Computed values

Ir7Ru (Fm-3m) by PET-OMAD-S (machine-learned potential) -> shear modulus (Hill average) 262.9 GPa, Young's modulus (Hill average) 641.6 GPa, elastic constant C11 674.0 GPa, elastic constant C12 237.0 GPa, elastic constant C44 297.4 GPa, Poisson's ratio (Hill average) 0.221
Mo3SSe5 (P3m1) by GFN1-xTB (tight binding) (remark: doubtful: it relaxed to a cell whose proportions differ from the given one's by over 8%) -> shear modulus (Hill average) 16.52 GPa, Young's modulus (Hill average) 42.76 GPa, elastic constant C11 67.66 GPa, elastic constant C12 11.38 GPa, elastic constant C13 19.31 GPa, elastic constant C33 78.39 GPa
Al2Ga4AsSb5 (P3m1) by DFT-PBEsol -> shear modulus (Hill average) 30.46 GPa, Young's modulus (Hill average) 76.95 GPa, elastic constant C11 98.84 GPa, elastic constant C12 34.23 GPa, elastic constant C13 28.30 GPa, elastic constant C33 107.5 GPa
Ir2MoTa (Pmmm) by MACE-MPA-0 (machine-learned potential) -> shear modulus (Hill average) 136.1 GPa, Young's modulus (Hill average) 353.1 GPa, Poisson's ratio (Hill average) 0.297, longitudinal speed of sound in a polycrystal 5.179 km/s, transverse speed of sound in a polycrystal 2.783 km/s, elastic Debye temperature 370.1 K
Ba4PCl5 (Immm) by DFT-PBEsol -> shear modulus (Hill average) 12.97 GPa, Young's modulus (Hill average) 33.62 GPa, Poisson's ratio (Hill average) 0.296, longitudinal speed of sound in a polycrystal 3.505 km/s, transverse speed of sound in a polycrystal 1.886 km/s
ordered Cs0.5Rb0.5CaP (P4mm) by PET-MAD-S 1.6 (machine-learned potential) -> shear modulus (Hill average) 10.47 GPa, Young's modulus (Hill average) 27.35 GPa, elastic constant C11 52.52 GPa, elastic constant C12 5.77 GPa, elastic constant C13 18.08 GPa, elastic constant C33 27.15 GPa
BiCaS2Br (C2/m) by MACE-MPA-0 (machine-learned potential) -> shear modulus (Hill average) 16.13 GPa, Young's modulus (Hill average) 40.85 GPa, Poisson's ratio (Hill average) 0.266, longitudinal speed of sound in a polycrystal 3.308 km/s, transverse speed of sound in a polycrystal 1.867 km/s, elastic Debye temperature 203.1 K
ordered Sn0.5Si0.5HfO4 (Immm) by PET-OMAD-S (machine-learned potential) -> shear modulus (Hill average) 100.9 GPa, Young's modulus (Hill average) 262.2 GPa, Poisson's ratio (Hill average) 0.300, longitudinal speed of sound in a polycrystal 6.702 km/s, transverse speed of sound in a polycrystal 3.585 km/s, elastic Debye temperature 533.8 K
half-Heusler HfIrBi (F-43m) by N12 -> shear modulus (Hill average) 64.53 GPa, Young's modulus (Hill average) 169.0 GPa, elastic constant C11 238.0 GPa, elastic constant C12 103.1 GPa, elastic constant C44 62.65 GPa, Poisson's ratio (Hill average) 0.310
Pb3BaSe4 (Cmmm) by DFT (LDA) -> shear modulus (Hill average) 26.87 GPa, Young's modulus (Hill average) 69.17 GPa, Poisson's ratio (Hill average) 0.287, longitudinal speed of sound in a polycrystal 3.430 km/s, transverse speed of sound in a polycrystal 1.874 km/s
GaAl2As2Sb (I-4m2) by PET-OMat-S (machine-learned potential) -> shear modulus (Hill average) 33.61 GPa, Young's modulus (Hill average) 84.27 GPa, elastic constant C11 107.6 GPa, elastic constant C12 21.81 GPa, elastic constant C13 41.58 GPa, elastic constant C33 87.69 GPa
Al3In3As2Sb4 (P3m1) by PET-MAD-S 1.6 (machine-learned potential) -> shear modulus (Hill average) 24.75 GPa, Young's modulus (Hill average) 63.85 GPa, elastic constant C11 86.44 GPa, elastic constant C12 33.30 GPa, elastic constant C13 29.43 GPa, elastic constant C33 99.66 GPa
AuMgRbTe2 (Cmme) by DFT-PBEsol -> shear modulus (Hill average) 6.20 GPa, Young's modulus (Hill average) 16.67 GPa, Poisson's ratio (Hill average) 0.345, longitudinal speed of sound in a polycrystal 2.146 km/s, transverse speed of sound in a polycrystal 1.045 km/s
Al3Ga2IrSc3 (P-62m) by PET-OMat-S (machine-learned potential) -> shear modulus (Hill average) 67.39 GPa, Young's modulus (Hill average) 164.7 GPa, elastic constant C11 175.7 GPa, elastic constant C12 45.67 GPa, elastic constant C13 71.03 GPa, elastic constant C33 160.9 GPa
Ca2SnGeSe4 (P2/m) by MACE-MPA-0 (machine-learned potential) -> shear modulus (Hill average) 27.52 GPa, Young's modulus (Hill average) 70.09 GPa, Poisson's ratio (Hill average) 0.274, longitudinal speed of sound in a polycrystal 4.382 km/s, transverse speed of sound in a polycrystal 2.446 km/s, elastic Debye temperature 271.9 K
SrGeSSe (P4/mmm) by PET-OMat-S (machine-learned potential) -> shear modulus (Hill average) 28.32 GPa, Young's modulus (Hill average) 71.64 GPa, elastic constant C11 82.70 GPa, elastic constant C12 40.61 GPa, elastic constant C13 20.86 GPa, elastic constant C33 129.2 GPa